Calculated properties

optPBE-vdW predicts that Re substituting for Pd (site 1 of 2) in D022 NbPd3 (space group I4/mmm) (1 in 27) has a D(E) averaged from about 0.4 eV below to about 0.4 eV above EF of 0.577 states/eV per atom.